Crystal & Symmetry & Case & Theory & Remark & Result \\
\hline
rhombohedral Sc$_2$PbSb & R$\bar{3}$m & - & MACE-MPA-0 (machine-learned potential) & - & G$_H$ 22.36 GPa; aggregate Young's modulus Y (VRH) 59.38 GPa; single-crystal elastic constant C11 84.15 GPa; single-crystal elastic constant C12 40.63 GPa; single-crystal elastic constant C13 47.95 GPa; single-crystal elastic constant C33 76.97 GPa \\
WO3 & Pbcn & -0.5% uniaxial strain along [100] & CHGNet 0.3.0 (machine-learned potential) & without LO-TO splitting & highest phonon wavenumber at q = 0 (without LO–TO splitting) 1046 cm^-1 \\
Al6P3As2Sb & Pmm2 & - & PBEsol & - & softest optical mode frequency at q = 0 (negative if unstable) 54.87 cm^-1 \\
rhombohedral BeCd$_3$S$_2$Te$_2$ & R3m & - & optB86b-vdW & doubtful: it includes the strain energy of another functional's geometry & E$_{form}$ -0.53 eV per atom \\
monoclinic CaNi$_3$ZnAl & P2/m & uniaxial [100] strain of -1% & HISS & - & volume 14.8 Å³ per atom \\
MgZnS2 & I-42d & - & PBEsol & - & largest normal-mode wavenumber at the simulation cell's Brillouin-zone center 352.4 cm^-1 \\
tetragonal Ta$_2$Pd & I4/mcm & - & r2SCAN+rVV10 & - & volume 17.2 Å³ per atom \\
cubic NbPtGa & F$\bar{4}$3m & - & r²SCAN & - & unit-cell parameter a 6.026 angstrom; mass density 10.86 g cm⁻³; ⟨d$_{NN}$⟩ 2.609 angstrom; minimum distance from Ga to its nearest neighbors 2.609 angstrom; largest Ga–ligand distance in the first coordination shell 2.609 angstrom \\
Al4As3Sb & Amm2 & - & MN15-L & - & calculated E$_g$ 1.15 eV \\
tetragonal YInP$_2$O$_8$ & I$\bar{4}$m2 & - & HSE06+BSE & - & BSE refractive index at 589 nm 1.865 \\
orthorhombic HfNi$_5$ & Cmmm & - & r²SCAN & without LO-TO splitting & highest phonon wavenumber at q = 0 (without LO–TO splitting) 266 cm^-1 \\
trigonal Zr$_2$TiHfN$_4$ & P3m1 & - & vdW-DF3-opt2 & - & volume 11.2 Å³ per atom \\